Simulation summary

Q: What does GGA-PBEsol give for MgZr2O5 (No. 63) (P = 5 GPa)?
A: The atomic volume is 13.0 Å^3/atom.

Q: What does GGA-PBEsol give for Ru3Pt (Pm-3m) (on the lattice of Fe3Pt)?
A: The ⟨dNN⟩ is 2.607 Å and the average distance from the Ru site to its 12 nearest neighbors is 2.607 Å.

Task: estimate the PET-OMAD-S (machine-learned potential) result for MgGeSi (No. 160).
Answer: elastic constant C44 28.87 GPa, Poisson's ratio (Hill) 0.264, longitudinal sound velocity vl (polycrystalline) 5.474 km/s, polycrystalline transverse sound velocity 3.101 km/s and elastic Debye temperature θD 380.6 K

Q: What does r²SCAN give for SrNi3Si4O12 (No. 5)?
A: The largest on-site spin moment is 1.720 μ_B.

Task: estimate the r²SCAN result for CaY6Au (No. 187).
Answer: electronic DOS in a window of about ±0.2 eV centered on the Fermi energy 1.736 states/eV per atom

Q: What does r²SCAN give for 1T-PtSe2 (P-3m1)?
A: The electronic DOS in a window of about ±0.2 eV centered on the Fermi energy is 0.130 states/eV per atom.

Task: estimate the PET-OMAD-S (machine-learned potential) result for Ag3Bi2 (No. 164).
Answer: lowest zone-centre optic mode frequency (negative when imaginary) 56.01 cm-1

Task: estimate the GGA-PBE result for CdHgTe2 (P-6m2) (at 0.5 GPa).
Answer: lattice parameter along the a axis 4.896 Å, cell length c 6.775 Å, ρ 6.707 g/cc, ⟨dNN⟩ 2.827 Å, shortest Te nearest-neighbour distance 2.827 Å and longest Te–X distance (X = first-shell neighbor) 2.827 Å